First-principles data

With hybrid DFT (HSE06), we obtain for BC35N2 (Cm) a calculated electronic band gap of 0.00 eV.